Calculated properties

- TlFeCl3 (thallium iron trichloride) (No. 65): r²SCAN+U+rVV10 net magnetic moment μ 0.00 μB/atom